DFT (PBEsol) predicts that the band of the bend of OH bonded to Si (one mode per cell) at the reacting site after the step O-H* + HfCl4 → O-HfCl3* + HCl on 2×1-reconstructed (100) face of silicon with each row consisting of identically oriented OH–Si–Si–H dimers (1.2 nm² cell) (remark: not checked against measurements; the product may have lower forms) has an infrared band strength per cell for out-of-plane polarisation of 16 km/mol.